Computed values

r2SCAN predicts that orthorhombic MgMnPt2 (Pmmm) has a formation energy of -0.81 eV/atom.